First-principles data

Q: What does r2SCAN+U give for BiTiNbO6 [P1]?
A: The mass density is 6.11 g cm⁻³ and the ΔE vs. competing phases is 12 meV per atom.

When LaNiO3 (R-3c) is measured, the density is 7.219 g/cm³ (rhombohedral).
Task: estimate the GGA-PBEsol result for LaNiO3 [R-3c].
Answer: mass density 7.46 g cm⁻³, ΔE vs. competing phases -58 meV per atom and Fermi-level density of states 0.38 per eV per atom

Q: What does HSEsol give for Mg2ZnO3 [Cmc2_1]?
A: The computed direct band gap is 4.26 eV, the mass density is 3.87 g cm⁻³ and the ΔE vs. competing phases is 81 meV per atom.

Task: estimate the r2SCAN+rVV10 result for Bi2ZnO4 [C2/m].
Answer: cell volume per atom 15 Å³/atom

Q: What does HSE06 give for SrZn7O8 [P3m1]?
A: The cell volume per atom is 13 Å³/atom.

Q: What does r2SCAN+rVV10 give for Mo3Zn2N [P4132]?
A: The cell volume per atom is 13 Å³/atom.

Q: What does r²SCAN give for an O_i center in Ca2Zr3O8 [C2/m]?
A: The Eb of one added O atom is -0.69 eV, the ΔV_rel(O_i) is 3.6 Å³ and the difference in total cell magnetic moment (with minus without one interstitial O atom) is 0.00 μB.

Task: estimate the r²SCAN result for Sr2ZrSn(BO3)4(01-12) [R-3].
Answer: surface energy γ 0.9 J/m^2

Task: estimate the HSE06 result for Ga27As25N2 [P1].
Answer: cell volume per atom 22 Å³/atom

Q: What does HSE06 with spin-orbit coupling where it matters, at 300 K give for AgGa2AsSe2 [I-4m2]?
A: The hole density-of-states effective mass (HSE06) is 0.41 mₑ.

Task: estimate the r²SCAN result for NiRh3B3 [Pnma].
Answer: computed E_gap 0.0 eV

Task: estimate the r²SCAN result for Li3Cu8(1-30) [P-1].
Answer: surface energy γ 1.2 J/m^2

Task: estimate the the study of adsorption in HSE06+D4 (starting from r2SCAN+rVV10's structures) result for CsAuSiS3(110) [C2/m].
Answer: ΔE_ads(CO) at the HSE06-D4 level -0.18 eV

Task: estimate the r2SCAN+rVV10 result for rock salt PaAs.
Answer: mass density 10.63 g cm⁻³, ΔE vs. competing phases -152 meV per atom, cohesive energy of the solid 6.15 eV atom⁻¹ and Fermi-level density of states 0.80 per eV per atom

Q: What does r2SCAN+rVV10 give for Bi3Sb(0001) [R3m]?
A: The surface energy γ is 0.3 J/m^2.

Task: estimate the r2SCAN+rVV10 result for the (10-10) surface of K2PdC2 [P-3m1].
Answer: surface energy γ 0.3 J/m^2

Q: What does r²SCAN give for AgCdGaSe3(110) [I-42d]?
A: The surface energy γ is 0.3 J/m^2.

Q: What does r²SCAN give for Sm2Te3 [Pnma]?
A: The cell volume per atom is 32 Å³/atom.

Q: What does r²SCAN give for a neutral O vacancy in SnMoO4 [I41md]?
A: The change in total supercell magnetisation on introducing a vacancy is 0.00 μB.

Task: estimate the a calculation of effective masses (r2SCAN on HSE06's structure, without spin-orbit coupling) result for Li13P4N10Br3 [Fm-3m].
Answer: separation ΔE between the top valence band and the next lower band at the hole band edge 0.41 eV

Q: What does r²SCAN give for Mg4ScAl3Cr4S16(110) [P2/m]?
A: The surface energy γ is 0.7 J/m^2.

Task: estimate the r2SCAN+rVV10 result for orthorhombic HoFeO3.
Answer: energy separation to the next conduction band at the CBM 0.11 eV, closest approach in energy of the top valence band to the next lower band around the VBM 0.00 eV, hole effective mass in the lightest direction 2.09 mₑ, largest principal effective mass of holes 2.52 mₑ, abs(Ev↑ − Ev↓) 0.00 eV and separation ΔE between the top valence band and the next lower band at the hole band edge 0.07 eV

Measurements on CuFeO2 (R-3m) find a band gap of 1.5 eV (p-type).
Task: estimate the HSE06 result for delafossite CuFeO2 [R-3m].
Answer: computed E_gap 1.6 eV

Task: estimate the HSE06 result for Sr2LaGaO5 [Ima2].
Answer: computed E_gap 5.2 eV

Task: estimate the r²SCAN result for Zr5InBi3(10-10) [P6_3/mcm].
Answer: surface energy γ 1.0 J/m^2

Q: What does the study of adsorption in HSE06 (starting from r2SCAN's structures) give for CaIrSn(101) [Pnma]?
A: The oxygen adsorption energy calculated with the HSE06 hybrid functional is -0.35 eV, the carbon adsorption energy calculated with the HSE06 hybrid functional is 1.56 eV and the E_ads(C) − E_ads(O) (HSE06) is 1.915 eV.

Q: What does r²SCAN give for GaAl2N3(010) [Cmc2_1]?
A: The surface energy γ is 2.2 J/m^2.

Q: What does r2SCAN+rVV10 give for Mg2FeIr5B2 [P4/mbm]?
A: The B0 is 245 GPa.

Q: What does r2SCAN+rVV10 give for Pr12Ni6Cd [Im-3]?
A: The E_form is -0.2 eV atom⁻¹.

Q: What does r2SCAN+rVV10 give for La2MoO6 [I-42m]?
A: The E_form is -3.1 eV atom⁻¹.

Task: estimate the r²SCAN result for Na3SmCl6 [R3].
Answer: B0 23 GPa

Task: estimate the r²SCAN result for a C_i center in HfZr4N5 [I4/m].
Answer: Eb of one added C atom -3.89 eV, ΔV_rel(C_i) 11.0 Å³ and difference in total cell magnetic moment (with minus without one interstitial C atom) 0.00 μB